Computed values

* Sc$_4$Te$_3$Se [Cmmm, #65]: r2SCAN+rVV10 E$_{form}$ -1.4 eV atom⁻¹
* KAs4O6(N3) [P6/mmm]: DFT-HSE06 calculated direct gap E$_g$^dir 4.46 eV
* Cd$_3$In$_2$Se$_6$ [R3, #146]: r2SCAN+rVV10 E$_{form}$ -0.7 eV atom⁻¹
* cubic HfO$_2$: r2SCAN0 E$_{form}$ -3.8 eV atom⁻¹ [expt.: HfO2 (monoclinic, P21/c): formation enthalpy -1144.7 kJ/mol (298 K)]